Computed values

* Mg3La3AuIn2 (P-62m): BLYP DOS near EF (about ±0.2 eV) 0.913 states/eV per atom
* (11-20)-oriented trigonal PdAuCuSn2 surface (P3m1, no. 156), slab thickness = 6.6 Å: r²SCAN mean NN distance 2.682 Å, slab thickness d between the centres of the outermost atoms 4.753 Å, shortest interatomic contact 2.606 Å